First-principles data

We ran r²SCAN on r²SCAN+rVV10 geometries on a surface Si atom (bonded to 3 N, and to O of the adsorbate; 0.4 Å above the adsorbate-free surface's top heavy atom; one of 2 alike) beside intact adsorbed O3 on clean (10-10) surface of β-Si$_{3}$N$_{4}$ (coverage 0.76 per nm²) (remark: a bond of the surface opens) and found that its ground-state QTAIM charge of Si is 3.10 e, its Bader charge on Si in the core-hole state, including the charge of the hole is 3.12 e and its initial-state Si 2p3/2 CLS range over like atoms (max − min) is 0.11 eV.
We ran r²SCAN on r²SCAN+rVV10 geometries on a surface Si atom (bonded to F and 3 Si, and to N of the adsorbate; 1.2 Å below the adsorbate-free surface's top heavy atom) beside intact adsorbed HfCp(NMe2)3 on Si(100)-(2×1) with two F atoms per dimer, one at each end (coverage 0.85 per nm²) (remark: partly dissociated, with a bond stretched by over 18%; at best metastable, as a reacted form is lower) and found that its ground-state QTAIM charge of Si is 1.25 e and its Bader charge on Si in the core-hole state, including the charge of the hole is 0.14 e.